Calculated properties

With rMS-RPBEl, we obtain for Ca₂MnN₂ (No. 12) a calculated minimum direct band gap of 0.586 eV.

Calculations on In₂Al₄Se₅S (No. 8) with HSE06+D3(BJ) yield an incompressibility of 31 GPa.

Calculations on K₂NaTlI₄ (No. 10) with DFT (PBEsol) yield a reciprocal of the direction-averaged inverse hole effective mass of 1.233 m₀, a Hill shear modulus of 6.72 GPa, a Hill Young's modulus EH of 17.48 GPa, a Hill-averaged Poisson ratio of 0.300 and an isotropic aggregate VP of 2.367 km s⁻¹.

Calculations on FeRh₄Ge₃ (No. 123) with DFT (PBEsol) yield a N(E) within ~0.2 eV of EF of 0.911 states/eV per atom, a spin polarisation in the vicinity of the Fermi level of -38.48 % and a largest single-site spin moment (m_max) of 3.051 μB.